Calculated properties

| compound | space group | case | functional | remark | axial component b of the ¹⁸¹Ta hyperfine tensor (A∥ = A_iso + 2b) [MHz] |
|---|---|---|---|---|---|
| polar orthorhombic hafnium dioxide | Pca21 | defect pair of a substitutional Zr impurity at the Hf site and a substitutional Ta impurity at the Hf site, charge 0, spin 1/2, about C1 symmetry, nucleus: Ta with 7 O at 2.02 to 2.26 Å, part of the defect and with the most spin | PBEsol on HSE06 geometries | transition-metal guests' couplings missed their lab check; the electron may be partly the host's own; the orbital term is left out, and may be large; the isotropic part lacks core polarization | -66.6 |
| monoclinic zirconium oxide | - | defect pair of an O-site vacancy and a substitutional Ta impurity at the Zr site, charge 0, spin 1/2, on the O site with 4 Zr at a mean 2.21 Å, about C1 symmetry, nucleus: Ta with 6 O at 2.03 to 2.22 Å, part of the defect and with the most spin | PBEsol on HSE06 geometries | transition-metal guests' couplings missed their lab check; the orbital term is left out, and may be large; the isotropic part lacks core polarization | -43.5 |
| zinc-blende gallium(III) arsenide | - | Ta interstitial, charge +2, spin 3/2, about Td symmetry, nucleus: Ta with 4 Ga at 2.67 to 2.68 Å and 6 As at 2.84 Å, part of the defect and with the most spin | DD-PBE0 on HSE06 geometries | transition-metal guests' couplings missed their lab check; the orbital term is left out, and may be large; the isotropic part lacks core polarization | 0.00 |